Task: estimate the PET-OMat-S (machine-learned potential) result for Al$_2$CoRu (space group P4/mmm, no. 123).
Answer: C44 120.9 GPa, VRH Poisson's ratio 0.262, longitudinal wave velocity of the polycrystalline aggregate 6.715 km/s, polycrystalline shear wave velocity 3.813 km/s and θ$_D$ from elastic constants 541.6 K

Task: estimate the RPBE result for Ga2Al3BN6 (space group P3m1).
Answer: hole effective mass (harmonic mean over directions) 0.676 m0

Task: estimate the DFT (PBEsol) result for AlGaNP (space group P3m1, no. 156).
Answer: lowest zone-centre optic mode frequency (negative when imaginary) 115.2 1/cm

Q: What does PET-OMat-S (machine-learned potential) give for C$_3$Sn$_3$N$_8$ (space group P$\bar{6}$, no. 174) (at p = 10 GPa)?
A: The mean atomic volume is 9.9 Å³ per atom.